compound  symmetry  case  theory  remark  result
a-InGaZnO4 (cooling rate 270 K/ps)  -  O atom (bonded to 1 In, 1 Ga and 2 Zn; 2.71 Å from the defect) at an O vacancy holding one H (charge +1; as H on metal; the missing O was bonded to 2 In and 2 Zn; nearest metals Zn at 1.7 Å, Zn at 2.0 Å, In at 2.1 Å, In at 3.0 Å and In at 3.5 Å)  LAK on r2SCAN geometries  such values missed their lab check; a learned potential made the glass  C_Q(¹⁷O) 2.31 MHz
zinc-blende GaP  F-43m  vacancy of P, charge -1, atom: Ga with 3 P at 2.38 to 2.58 Å and 1 Ga at 2.77 Å, 2.0 Å from the defect  r²SCAN  the vacancy's electrons may be shared out unevenly  QTAIM atomic charge of Ga in the ground state 0.55 e; defect-induced change in the Bader charge on gallium -0.25 e
gaseous WOCl4(AsH3)  -  name: (arsine)tetrachlorooxotungsten  ωB97M-V//ωB97X-D3(BJ)  -  As 4p component of the MO emptied upon vertical ionization 40 %; Cl 3p component of the MO emptied upon vertical ionization 35 %; As 4s component of the MO emptied upon vertical ionization 10 %; H 1s component of the MO emptied upon vertical ionization 8 %; O 2p component of the MO emptied upon vertical ionization 4 %; hole-orbital RMS radius (vertical ionisation) 2.3 angstrom
NiAl  Pm-3m  argon diffusing interstitially, highest-lying saddle configuration for diffusion in 3D, argon neighboured by 2 Ni and 3 Al, host aluminum dislodged from lattice sites  r²SCAN  -  partial charge on argon from Bader analysis -0.53 e; volume of the Ar atom's Bader basin 13.9 Å^3